Q: What does rev-vdW-DF2 give for As4S4TeSe (Imm2) (remark: doubtful: the cell and its end members may not have kept one structure)?
A: The enthalpy of mixing ΔH_mix from the I41md end members As2S2Te and As2S2Se is 3.088 meV atom⁻¹.